Compound	Space group	Case	Functional	Remark	Result
CuCo2Ti3	P4/mmm, #123	-	LDA	-	density of electronic states g(E) within roughly 0.2 eV on either side of the Fermi level 1.169 states/eV per atom; largest local magnetic moment (spin contribution) 0.001 μ_B
NiTaSi	Pnma, #62	-	r2SCAN	-	density of electronic states g(E) within roughly 0.4 eV on either side of the Fermi level 0.538 states/eV per atom; VRH shear modulus G 107.6 GPa; VRH Young's modulus 280.5 GPa; Poisson's ratio from the Hill-averaged bulk and shear moduli 0.303; longitudinal wave speed cL in a polycrystal 5.837 km s⁻¹; isotropic aggregate VS 3.101 km s⁻¹
TcCaF6	Fm-3m, #225	(001) face, 8.3-Å-thick slab	r2SCAN	-	surface energy 0.28 J m⁻²
Sn4FeMn	I422, #97	-	LDA	-	density of electronic states g(E) within roughly 0.2 eV on either side of the Fermi level 0.664 states/eV per atom; spin polarisation in the vicinity of the Fermi level -40.38 %; largest local magnetic moment (spin contribution) 1.844 μ_B
Au4PtSc5	P4/mmm, #123	(101) face, 9.9-Å-thick slab	r2SCAN	-	density of electronic states g(E) within roughly 0.2 eV on either side of the Fermi level 0.651 states/eV per atom
BeAg2GeSe4	I-4	P substituting for Se, 1 in 16	HSE06	doubtful: it includes the strain energy of another functional's geometry	substitutional energy 1.79 eV
Nb2Pd	I4/mcm	(100) surface, 12.6 Å film	PBEsol	-	density of electronic states g(E) within roughly 0.2 eV on either side of the Fermi level 1.092 states/eV per atom
Ti3FeMnO8	Cm, #8	-	PBEsol	not the ground state	V/N 10.8 A^3/atom
In4AgZr5	P4/mmm, #123	(110) face, 8.8-Å-thick slab	r²SCAN+rVV10	-	density of electronic states g(E) within roughly 0.2 eV on either side of the Fermi level 1.023 states/eV per atom
SnRh8	I4/mmm, #139	-	PBEsol	-	heat of formation -0.07 eV per atom
Tl2LaAcTe2Se2	P2/m, #10	-	PBEsol	-	hole eff. mass (directional harmonic avg.) 0.250 m₀; VRH shear modulus G 18.05 GPa; VRH Young's modulus 45.86 GPa; highest Gamma-point phonon wavenumber of the calculated cell 136.8 cm-1; AcLaTl2Se4–AcLaTl2Te4 mixing energy (P2/m endmembers as reference) 31.18 meV atom⁻¹; Poisson's ratio from the Hill-averaged bulk and shear moduli 0.271
ordered Hf0.75Ti0.25S0.75Se1.25	Pm, #6	-	r²SCAN+rVV10	doubtful	electron effective mass 0.57 m₀
SrLa2InN	P2/m	Ga substituting for In, 1 in 6	r2SCAN	-	substitutional energy 0.48 eV
PtPdCa2O6	P312, #149	-	LAK	-	V/N 13.9 A^3/atom
MgH2OCl2	Pnma	Se substituting for Cl (4-fold site), 6.25% Se	PBEsol	-	net spin magnetisation per cell 1.001 μ_B; largest local magnetic moment (spin contribution) 0.482 μ_B
Nb3WMo2	Cmmm	neutral Nb vacancy (next to 4 Nb and 4 W), 24-atom cell	r2SCAN	-	density of electronic states g(E) within roughly 0.4 eV on either side of the Fermi level 0.756 states/eV per atom